Simulation summary

Q: What does r2SCAN on r2SCAN+rVV10 geometries give for γ-polytype InSe (R3m) where Cd occupies 3.12% of the In sites, dopant density 5.3 × 10²⁰ cm⁻³ (bulk vdW solid, neutral dopant array, site coordinated by 3 Se plus 1 In in the lower half of the layer (z), undoped-host lattice parameters from r2SCAN+rVV10, site point group 3m, SOC off) (remark: not checked against measurements; another form is close in energy, and other methods may prefer it)?
A: The zone-folding-corrected Fermi velocity ratio vF(doped)/vF(undoped band) is 0.98, the Fermi-surface spectral weight of the unfolded band is 85 %, the relative Cd weight in the band's Fermi-surface states is 3.6 % and the projection of the pristine host band onto the atom the dopant replaces, at the Fermi surface is 0.9 %.

Q: What does rev-vdW-DF2 give for *AlH(CH₃)₂Cl → *AlH(CH₃)₂ + *Cl on the Al/Ru-terminated RuAl(110) facet (remark: this method missed its lab check; the saddle is mainly another motion than the bond's breaking; further bonds break past the saddle)?
A: The activation energy (Ea) relative to the adsorbed reactant state is 0.00 eV.